Within mBJ, TlAlF4 (I4/mcm, #140) is found to have a calculated widest gap in the density of states around E_F of 5.538 eV and a calculated energy of the lowest unoccupied state relative to the highest occupied state of 5.538 eV. wurtzite AlAs (P63mc) was studied in DFT-HSE06, where its calculated band-gap energy equals 2.43 eV. In experiments on AlAs (zincblende, F-43m), the band gap is 2.15 eV (300 K, indirect).